Computed values

crystal  symmetry  system  method  remark  result
CsTlBa2Br6  R3  -  GGA-PBEsol  -  isotropic shear modulus μ (Hill approximation) 3.80 GPa; VRH-averaged elastic modulus E 10.51 GPa; elastic tensor component C11 23.85 GPa; elastic tensor component C12 16.44 GPa; elastic tensor component C13 12.64 GPa
NiCuTe  P4/nmm  -  r²SCAN  -  calculated band gap 0.00 eV
EuPdGe3  I4mm  -  GGA-PBEsol  -  lowest zone-center optical phonon frequency (negative if imaginary) 82.44 1/cm
MnAlSi  I4mm  -  BEEF-vdW  -  calculated direct band gap 0.808 eV
InGa3Te3S  P3m1  under 0.5 GPa  r2SCAN+D3(BJ)  without LO-TO splitting  maximum zone-center phonon frequency (no LO-TO splitting) 294 1/cm
In3GaAlAs5  Cm  -  GGA-PBEsol  -  isotropic shear modulus μ (Hill approximation) 31.31 GPa; VRH-averaged elastic modulus E 80.16 GPa; polycrystalline Poisson's ratio ν (Hill average) 0.280; empirical Vickers hardness estimate 4.729 GPa; longitudinal wave velocity of the polycrystalline aggregate 4.422 km s⁻¹; speed of sound (shear waves, polycrystal) 2.445 km s⁻¹
CsKLuInCl6  R3  -  r²SCAN  -  formation energy from the elements -2.16 eV per atom
Ir3CuAl4  P4/mmm  -  r²SCAN  -  N(E) within ~0.2 eV of E_F 0.309 states/eV per atom
NaAg3HfSe4  P-43m  -  GGA-PBEsol  -  hole effective mass (harmonic mean over directions) 0.602 m_0; isotropic shear modulus μ (Hill approximation) 10.27 GPa; VRH-averaged elastic modulus E 28.12 GPa; elastic tensor component C11 58.44 GPa; elastic tensor component C12 24.45 GPa
Fr3OI  P63/mmc  -  r2SCAN+D3(BJ)-ATM  doubtful  hole effective mass (harmonic mean over directions) 2.436 m_0
Ta2Nb  I4/mmm  -  LAK  -  atomic volume 19.0 Å³/atom
Y3As2Bi  P-3m1  ε_biax = -0.8% in the (0001) plane  PET-OMat-S (machine-learned potential)  -  lowest zone-center optical phonon frequency (negative if imaginary) 77.47 1/cm